{"compound": "ordered Cu2ZnSiS3Te0.5Se0.5", "space_group": "Pm, No. 6", "method": "vdW-DF3-opt1", "remark": "doubtful: it includes the strain energy of another functional's geometry", "energy of mixing ΔE_mix (reference states: Cu2ZnSiS3Te and Cu2ZnSiS3Se, both in space group Cc) [meV/atom]": -0.079}